First-principles data

Task: estimate the r²SCAN with hybrid band edges result for amorphous Si0.6Al0.4O1.8 on Ge (remark: a learned potential made the glass; this method failed its lab check).
Answer: conduction band offset (CBO, Si₀.₆Al₀.₄O₁.₈ relative to Ge) 4.495 eV and valence band offset (VBO, hole barrier) 3.595 eV

Task: estimate the r²SCAN+rVV10 with HSE06 band edges result for HfS₂ monolayer in contact with Ru(112̄0) (remark: the sheet didn't stay whole; this method failed a lab check: a barrier's change between two contacts, against spectra).
Answer: electron Schottky barrier 0.588 eV and hole Schottky barrier 1.465 eV

Task: estimate the DFT-r2SCAN result for a film of crystalline Ir₃Pt on a-HfSiO₄ (remark: a learned potential made the glass; this method failed its lab check).
Answer: effective work function (EWF) 5.496 eV

Task: estimate the r²SCAN+rVV10 with HSE06 band edges result for 1L-PtTe₂/1L-HfSSe (remark: unreliable, as it has next to no gap; this method failed a lab check: barrier for holes).
Answer: Ev(HfSSe) - Ev(PtTe₂) -1.396 eV

Task: estimate the DFT-r2SCAN result for largely disordered Ti3Ni on amorphous Al2O3 with 7 O/nm² between them (remark: a learned potential made the glass; this method failed its lab check).
Answer: effective work function (EWF) 3.534 eV

Q: What does DFT-r2SCAN give for (101̄0)-oriented TaSi₂ contact on (001)-oriented silicon, with boron substituted for silicon at the interface (2D concentration of 1.12×10¹⁴ atoms per cm²) (remark: a nearly equal site gives another shift; an idealized interface; this method failed its lab check)?
A: The n-type Schottky barrier ΦBn is 0.64 eV and the hole Schottky barrier height is 0.14 eV.

Q: What does r²SCAN+rVV10 give for Pt(100) (Fm3̄m) on Sc₅Si₃(101̄0) (P6₃/mcm)?
A: The work of separation (WoS) is 5.31 J/m^2, the shortest interatomic distance across the interface is 2.35 Å and the ΔΦ (Pt relative to Sc₅Si₃) is 2.69 eV.

Task: estimate the r²SCAN+rVV10 with HSE06 band edges result for Ba₂ZrS₄(001) (I4/mmm) contacted by Pd(100) (Fm3̄m) (remark: this method failed a lab check: a barrier's change between two metals on one substrate).
Answer: electron Schottky barrier -0.27 eV and hole Schottky barrier 1.63 eV

Q: What does r²SCAN+rVV10 give for P6/mmm LaGa2(0001) on Pnma YScO3(110)?
A: The shortest interatomic distance across the interface is 2.31 Å and the interface dipole potential is 1.66 eV.

Task: estimate the r²SCAN+rVV10 with HSE06 band edges result for WTeS on WSe2 (remark: this method failed a lab check: barrier for holes).
Answer: Ev(WSe₂) - Ev(WTeS) 0.768 eV

Task: estimate the DFT-r2SCAN result for amorphous SiO2/largely crystalline HfO2 with an oxide layer of 50% Ho and 50% Tl (remark: a learned potential made the glass).
Answer: threshold-voltage change (ΔVTH) -0.807 V, extra thickness 2.531 Å and energy per cation relative to the crystalline oxide -0.308 eV

Task: estimate the DFT-r2SCAN result for a film of largely disordered Zr₃Ni on a-Al₂O₃, with 4.5 O/nm² at the interface (remark: a learned potential made the glass; this method failed its lab check).
Answer: effective work function (EWF) 3.286 eV